Formula; Symmetry; System; Theory; Remark; Result
amorphous SiO2 with surface densities of 2.1 OSi(CH3)3 and 2.1 OH per nm²; -; "O atom (in C3H6O2; bonded to H and C; donating an H bond to O) of reacted EtCOOH (turned into C4H9O2 (with CH3 from the slab, on Si)), θ = 0.69 nm⁻²"; HSE06 ΔSCF on r2SCAN+rVV10 geometries; "not checked against measurements; one small patch, and a learned potential made the glass; the surface is metastable, as it has a lower form; other products may be lower"; core-level O 1s binding-energy shift (relative to O bonded to H and C in gaseous EtCOOH) -2.67 eV
Si(001) with an overlayer of SiO2; -; "O atom (bonded to 2 Si at 1.60 to 1.66 Å with an angle of 136°; 3.4 Å from the defect's centre; 0.6 Å into the Si from the interface) at a Si dangling bond (backed by three Si, a model of the Pb1 centre) with As in place of the Si (charge 0; 0.5 Å into the Si from the interface) in a stack"; r2SCAN ΔSCF on HSE06 geometries; "atoms' shifts narrowly missed their lab check; one small model of the interface"; core-level O 1s binding-energy shift (relative to the same atom without the defect) 0.07 eV
amorphous SiO2 on amorphous InGaZnO4; -; "O atom (bonded to 2 Ga at 1.82 to 1.88 Å and 1 Zn at 1.94 Å; 2.8 Å from the defect's centre; 5.6 Å into the amorphous InGaZnO4 from the interface) at an O vacancy with added F (charge +1; 6.4 Å into the amorphous InGaZnO4 from the interface) in a stack"; r2SCAN ΔSCF on HSE06 geometries; "atoms' shifts narrowly missed their lab check; one small model of the interface"; core-level O 1s binding-energy shift (relative to the same atom without the defect) 0.80 eV
SiO2 on GaN(1-100); -; "O atom (bonded to 1 Si at 1.61 Å and 1 Ga at 1.78 Å with an angle of 140°; 2.9 Å from the defect's centre; 1.2 Å into the amorphous SiO2 from the interface) at an N vacancy (charge +1; 0.6 Å into the GaN from the interface) in a stack"; PBEsol ΔSCF on HSE06 geometries; "atoms' shifts narrowly missed their lab check; one small model of the interface; atoms move off their sites"; "core-level O 1s binding-energy shift (relative to the same atom without the defect) 0.68 eV; initial-state part of the O 1s shift (relative to the same atom without the defect) 0.69 eV; final-state (screening) part of the O 1s shift (relative to the same atom without the defect) -0.01 eV"
Si(001) with an overlayer of Al2O3; -; "O atom (bonded to 3 Al at 1.85 to 1.96 Å; 2.8 Å from the defect's centre; 6.0 Å into the amorphous Al2O3 from the interface) at an O vacancy (charge 0; 3.8 Å into the amorphous Al2O3 from the interface) in a stack"; r2SCAN ΔSCF on HSE06 geometries; "atoms' shifts narrowly missed their lab check; one small model of the interface; includes a wider rearrangement of the stack"; core-level O 1s binding-energy shift (relative to the mean line inside the amorphous Al2O3 without the defect) 0.81 eV
a-Si2N2O carrying 1.7 NH2, 3.4 OH and 3.4 NH groups per square nanometre; -; O atom (bonded to Si of the surface) of reacted O2 (split into O (on N) and O (on Si)), θ = 0.85 nm⁻²; r2SCAN ΔSCF on r2SCAN+rVV10 geometries; "not checked against measurements; one small patch, and a learned potential made the glass; the surface is metastable, as it has a lower form; other products may be lower; less sure, as electrons probably drifted into a level that the hole pulls down"; "core-level O 1s binding-energy shift (relative to O bonded to 2 H in gaseous H2O) -5.32 eV; final-state (screening) part of the O 1s shift (relative to O bonded to 2 H in gaseous H2O) -4.84 eV"
Si(001) with an overlayer of HfO2; -; "O atom (bonded to 3 Hf at 2.05 to 2.28 Å; 4.0 Å from the defect's centre; 2.8 Å into the amorphous HfO2 from the interface) at an O vacancy with added 2 H (charge 0; at the interface) in a stack"; PBEsol ΔSCF on HSE06 geometries; "atoms' shifts narrowly missed their lab check; one small model of the interface"; "core-level O 1s binding-energy shift (relative to the mean line inside the amorphous HfO2 without the defect) -0.60 eV; initial-state part of the O 1s shift (relative to the mean line inside the amorphous HfO2 without the defect) -0.40 eV; final-state (screening) part of the O 1s shift (relative to the mean line inside the amorphous HfO2 without the defect) -0.20 eV"
Ta2O5 (amorphous, 4.7 surface OH per nm²); -; O atom (bonded to H and C, and to Ta of the surface) of intact adsorbed EtOH, θ = 0.79 nm⁻²; r2SCAN ΔSCF on r2SCAN+rVV10 geometries; "not checked against measurements; one small patch, and a learned potential made the glass; the surface is metastable, as it has a lower form"; "core-level O 1s binding-energy shift (relative to O bonded to H and C in gaseous EtOH) -0.35 eV; initial-state part of the O 1s shift (relative to O bonded to H and C in gaseous EtOH) 1.64 eV; final-state (screening) part of the O 1s shift (relative to O bonded to H and C in gaseous EtOH) -1.99 eV"
zinc-blende GaP; F-43m; Mg on Ga's site next to O on P's site, charge -2, atom: O with 2 Ga at 1.90 Å and 1 Mg at 1.98 Å, part of the defect; HSE06 ΔSCF on r2SCAN geometries; "such values missed their lab check; one k-point can split like atoms by about 0.3 eV"; core-level O 1s binding-energy shift (relative to O on P's site at charge +1) -1.78 eV
non-crystalline In–Ga–Zn oxide with [In]:[Ga]:[Zn] = 2:3:1; -; "O atom (of a hydroxyl; neighbours Ga at 1.90 Å (which has 4 O), In at 2.25 Å (6 O), Zn at 2.25 Å (5 O); H at 0.970 Å; 0.97 Å from the defect) at an O vacancy holding two H (charge +2; as one H on metal and a hydroxyl; the missing O was bonded to 1 In, 2 Ga and 1 Zn; nearest metals Ga at 1.8 Å, Ga at 2.3 Å, In at 2.4 Å, Zn at 2.8 Å and Ga at 3.4 Å)"; HSE06 ΔSCF on r2SCAN geometries; "a learned potential made the glass; without the cell's charged background, about 0.2 eV higher per unit of positive charge"; core-level O 1s binding-energy shift (relative to its element's mean in the defect-free film) 2.42 eV
0.5 ML O(3-fold hollow)/W(110)-(2×1); -; "O atom (in OH; bonded to H, and to 3 W of the surface) of the adsorbed product of the step H2O → OH* + H* (H2O dissociates at a bond to H), θ = 0.88 nm⁻²"; RPBE ΔSCF on r2SCAN+rVV10 geometries; "not checked against measurements; the product may have lower forms"; core-level O 1s binding-energy shift (relative to O bonded to 2 H in gaseous H2O, after adding the adsorbate-free surface's work function) -2.60 eV
amorphous Al2O3 on amorphous In3GaZn2O8; -; "O atom (bonded to 1 N at 1.54 Å and 2 Al at 1.79 to 1.80 Å; bonded to the added N; 4.3 Å into the amorphous Al2O3 from the interface) at an O vacancy with added N (charge +1; 5.2 Å into the amorphous Al2O3 from the interface) in a stack"; r2SCAN ΔSCF on HSE06 geometries; "atoms' shifts narrowly missed their lab check; one small model of the interface; includes a wider rearrangement of the stack"; core-level O 1s binding-energy shift (relative to the mean line inside the amorphous Al2O3 without the defect) 1.29 eV
a-HfO2/a-SiO2 stack; -; "O atom (bonded to 1 Si at 1.61 Å and 1 Hf at 1.99 Å with an angle of 133°; 3.3 Å from the defect's centre; 0.7 Å into the amorphous SiO2 from the interface) at interstitial H (charge -1; 2.3 Å into the amorphous SiO2 from the interface) in a stack"; HSE06 ΔSCF; "atoms' shifts narrowly missed their lab check; one small model of the interface; includes this model's interface dipole"; core-level O 1s binding-energy shift (relative to the mean line inside the amorphous HfO2 without the defect) -0.40 eV
β-Si3N4(0001) with 6.0 NH2 and 6.0 NH per nm²; -; "O atom (in a molecule with no bond to the surface; bonded to C and Si; one of 3 alike) of intact adsorbed Si(nPr)(OMe)3, coverage 0.67 per nm²"; r2SCAN ΔSCF on r2SCAN+rVV10 geometries; not checked against measurements; "core-level O 1s binding-energy shift (relative to O bonded to C and Si in gaseous Si(nPr)(OMe)3) -0.39 eV; initial-state part of the O 1s shift (relative to O bonded to C and Si in gaseous Si(nPr)(OMe)3) 0.34 eV; final-state (screening) part of the O 1s shift (relative to O bonded to C and Si in gaseous Si(nPr)(OMe)3) -0.73 eV"
non-crystalline In–Ga–Zn oxide with [In]:[Ga]:[Zn] = 10:1:1; -; "O atom (neighbours Ga at 1.88 Å (which has 5 O), Zn at 1.93 Å (4 O), In at 2.13 Å (5 O); 1.88 Å from the defect) at an O vacancy (charge +2; the missing O was bonded to 2 In and 1 Zn; nearest metals Zn at 2.2 Å, In at 2.3 Å, In at 2.9 Å, Ga at 3.0 Å and In at 3.6 Å)"; HSE06 ΔSCF on r2SCAN geometries; "not checked against measurements; a learned potential made the glass; without the cell's charged background, about 0.2 eV higher per unit of positive charge"; core-level O 1s binding-energy shift (relative to its element's mean in the defect-free film) 0.35 eV
non-crystalline In–Ga–Zn oxide with [In]:[Ga]:[Zn] = 1:3:2; -; "O atom (neighbours Ga at 1.82 Å (which has 4 O), Zn at 1.90 Å (4 O), In at 2.18 Å (5 O); 3.05 Å from the defect) at an O vacancy (charge 0; the missing O was bonded to 2 Ga and 1 Zn; nearest metals Ga at 1.7 Å, Ga at 1.7 Å, Zn at 2.8 Å, Ga at 3.2 Å and Ga at 3.3 Å)"; r2SCAN ΔSCF; "not checked against measurements; a learned potential made the glass"; core-level O 1s binding-energy shift (relative to its element's mean in the defect-free film) -0.31 eV
amorphous SiO2 sandwiched between TiN(001) electrodes with 1.7 additional O atoms/nm²; -; "O atom (bonded to 2 Si at 1.61 to 1.66 Å with an angle of 138°; 2.4 Å from the defect's centre; 3.7 Å into the amorphous SiO2 from the electrode's outer plane) at an O vacancy (1.9 Å into the amorphous SiO2 from the electrode's outer plane) in a stack"; PBEsol ΔSCF on r2SCAN geometries; "atoms' shifts narrowly missed their lab check; one small model of the interface"; "core-level O 1s binding-energy shift (relative to the same atom without the defect) -0.81 eV; initial-state part of the O 1s shift (relative to the same atom without the defect) -0.38 eV; final-state (screening) part of the O 1s shift (relative to the same atom without the defect) -0.43 eV"
zircon (ZrSiO4); -; aluminum-hydrogen pair (Al_Si–H_i), charge 0, atom: O with 1 H at 0.99 Å, 1 Al at 1.80 Å and 2 Zr at 2.23 to 2.42 Å, 1.0 Å from the defect; r2SCAN ΔSCF; such values missed their lab check; "core-level O 1s binding-energy shift (relative to the perfect crystal) 1.75 eV; initial-state part of the O 1s shift (relative to the perfect crystal) 1.25 eV; final-state (screening) part of the O 1s shift (relative to the perfect crystal) 0.50 eV"
4H-SiC; #186; oxygen-silicon pair (O_C–Si_C), 4H polytype, charge +2, on the C site with 4 Si at 1.88 to 1.90 Å and the C site with 4 Si at 1.89 Å, atom: O with 3 Si at 1.87 to 1.88 Å, part of the defect; HSE06 ΔSCF on r2SCAN geometries; such values missed their lab check; core-level O 1s binding-energy shift (relative to O on C's site at charge +2) -0.14 eV
hexagonal La2O3; P-3m1; vanadium (V, which isn't a vacancy) on La's site, charge +2, atom: O with 1 V at 1.72 Å and 3 La at 2.68 to 2.95 Å, 1.7 Å from the defect; HSE06 ΔSCF on r2SCAN geometries; such values missed their lab check; "core-level O 1s binding-energy shift (relative to the same site in the perfect crystal) 1.83 eV; core-level O 1s binding-energy shift (relative to the mean over O's sites in the perfect crystal) 1.96 eV"
non-crystalline In–Ga–Zn oxide with [In]:[Ga]:[Zn] = 3:1:1; -; O atom (of those within 4 Å) whose 1s level changes most at an O vacancy (charge +2); LAK ΔSCF on r2SCAN geometries; "not checked against measurements; a learned potential made the glass; without the cell's charged background, about 0.2 eV higher per unit of positive charge; some sites aren't minima in HSE06; some sites include a lasting rearrangement of the glass"; "core-level O 1s binding-energy shift (relative to its element's mean in the defect-free film, mean over the 4 sites where it's bonded to 4 In) 0.48 eV; core-level O 1s binding-energy shift (relative to its element's mean in the defect-free film, mean over the 5 sites where it's bonded to 1 In, 1 Ga and 1 Zn) 0.19 eV"
orthorhombic Hf0.5Zr0.5O2 between W(001) electrodes; -; "O atom (bonded to 1 Hf at 2.06 Å, 2 Zr at 2.20 to 2.21 Å and 1 La at 2.59 Å; bonded to the added La; 3.7 Å into the orthorhombic Hf0.5Zr0.5O2 from the electrode's outer plane that the polarization points towards) at La on Hf's site (2.4 Å into the orthorhombic Hf0.5Zr0.5O2 from the electrode's outer plane that the polarization points towards) in a stack"; r2SCAN ΔSCF; "atoms' shifts narrowly missed their lab check; one small model of the interface"; core-level O 1s binding-energy shift (relative to the same atom without the defect) -0.21 eV
monoclinic ZrO2; P21/c; Ca on Zr's site next to interstitial H, charge -1, atom: O with 3 Zr at 2.10 to 2.21 Å and 1 Ca at 2.29 Å, 2.3 Å from the defect; HSE06 ΔSCF on r2SCAN geometries; such values missed their lab check; "core-level O 1s binding-energy shift (relative to the same site in the perfect crystal) -0.63 eV; core-level O 1s binding-energy shift (relative to the mean over O's sites in the perfect crystal) -0.38 eV"
single-layer MoS2 with an amorphous HfO2 overlayer; -; "O atom (bonded to 3 Hf at 2.02 to 2.21 Å; 2.2 Å from the defect's centre; 4.1 Å into the amorphous HfO2 from the interface) at an O vacancy (charge +2; 3.1 Å into the amorphous HfO2 from the interface) in a stack"; r2SCAN ΔSCF on HSE06+D3(BJ) geometries; "atoms' shifts narrowly missed their lab check; one small model of the interface"; core-level O 1s binding-energy shift (relative to the mean line inside the amorphous HfO2 without the defect) 0.81 eV
amorphous In-Ga mixed oxide with a molar In-to-Ga ratio of 1:2; -; "O atom (neighbours Ga at 1.86 Å (which has 4 O), Ga at 1.90 Å (5 O), In at 2.07 Å (5 O); 3.8 Å from the defect) at an O vacancy (charge 0; the missing O was bonded to 1 In and 2 Ga; nearest metals Ga at 1.7 Å, In at 1.8 Å, Ga at 2.4 Å, Ga at 3.4 Å and Ga at 3.4 Å)"; r2SCAN ΔSCF; "not checked against measurements; a learned potential made the glass; it may ionize in a larger cell"; core-level O 1s binding-energy shift (relative to its element's mean in the defect-free film) 0.28 eV
Al2O3 on (0001)-oriented Al0.25Ga0.75N; -; "O atom (bonded to 3 Al at 1.76 to 2.04 Å; 2.1 Å from the defect's centre; 3.1 Å into the amorphous Al2O3 from the interface at the Ga face (0001) of Al0.25Ga0.75N) at an O vacancy (charge +2; 3.6 Å into the amorphous Al2O3 from the interface at the Ga face (0001) of Al0.25Ga0.75N) in a stack"; HSE06 ΔSCF; "atoms' shifts narrowly missed their lab check; one small model of the interface; the glass has partly ordered; includes a wider rearrangement of the stack"; core-level O 1s binding-energy shift (relative to the same atom without the defect) 1.04 eV
amorphous Ga-Zn oxide (Ga:Zn = 5:1); -; O atom (neighbours Ga at 1.88 Å (which has 5 O), Zn at 1.91 Å (4 O), Ga at 2.01 Å (5 O)), defect-free, quenched sample 3; r2SCAN ΔSCF; "not checked against measurements; a learned potential made the glass"; core-level O 1s binding-energy shift (relative to its element's mean in the defect-free film) -0.77 eV
amorphous In-Ga mixed oxide with a molar In-to-Ga ratio of 3:1; -; "O atom (neighbours Ga at 1.87 Å (which has 5 O), Ga at 1.92 Å (4 O), In at 2.33 Å (6 O), In at 2.45 Å (6 O); 1.84 Å from the defect) at an O vacancy (charge +2; the missing O was bonded to 3 In and 1 Ga; nearest metals In at 2.1 Å, Ga at 2.4 Å, In at 2.5 Å, In at 2.7 Å and Ga at 3.3 Å)"; LAK ΔSCF on r2SCAN geometries; "not checked against measurements; a learned potential made the glass; without the cell's charged background, about 0.2 eV higher per unit of positive charge"; core-level O 1s binding-energy shift (relative to its element's mean in the defect-free film) 0.57 eV
clean (111) surface of palladium; -; "O atom (in CO; bonded to C) of the adsorbed product of the step CoCp(CO)2 → Co(C5H5)(CO)* + CO*, θ = 0.95 nm⁻²"; r2SCAN ΔSCF on r2SCAN+rVV10 geometries; "not checked against measurements; may be in another magnetic state; the product may have lower forms"; "core-level O 1s binding-energy shift (relative to O bonded to C in gaseous CoCp(CO)2, after adding the adsorbate-free surface's work function) -2.99 eV; initial-state part of the O 1s shift (relative to O bonded to C in gaseous CoCp(CO)2, after adding the adsorbate-free surface's work function) 0.03 eV; final-state (screening) part of the O 1s shift (relative to O bonded to C in gaseous CoCp(CO)2, after adding the adsorbate-free surface's work function) -3.02 eV"
a-HfO2/a-Al2O3 stack; -; "O atom (bonded to 3 Al at 1.76 to 1.79 Å; 4.6 Å from the defect's centre; 3.4 Å into the amorphous Al2O3 from the interface) at an O vacancy (charge 0; 5.1 Å into the amorphous Al2O3 from the interface) in a stack"; r2SCAN ΔSCF on HSE06 geometries; "atoms' shifts narrowly missed their lab check; one small model of the interface"; core-level O 1s binding-energy shift (relative to the mean line inside the amorphous Al2O3 without the defect) -0.19 eV
pristine β-Ga2O3(010); -; "O atom (bonded to H and C, and to Ga of the surface; donating an H bond to O) of intact adsorbed EtOH, θ = 0.73 nm⁻²"; r2SCAN ΔSCF on r2SCAN+rVV10 geometries; "not checked against measurements; the surface is metastable, as it has a lower form"; "core-level O 1s binding-energy shift (relative to O bonded to H and C in gaseous EtOH) -0.01 eV; initial-state part of the O 1s shift (relative to O bonded to H and C in gaseous EtOH) 2.14 eV; final-state (screening) part of the O 1s shift (relative to O bonded to H and C in gaseous EtOH) -2.15 eV"
a-HfO2/a-InGa3Zn2O8 stack; -; "O atom (bonded to 1 H at 1.00 Å, 1 Ga at 1.87 Å and 1 In at 2.13 Å; bonded to the added H; 2.5 Å into the amorphous InGa3Zn2O8 from the interface) at a Ga vacancy with added H (charge -2; 3.0 Å into the amorphous InGa3Zn2O8 from the interface) in a stack"; HSE06 ΔSCF; "atoms' shifts narrowly missed their lab check; one small model of the interface; includes a wider rearrangement of the stack; an unsure alignment"; core-level O 1s binding-energy shift (relative to the same atom without the defect) 1.26 eV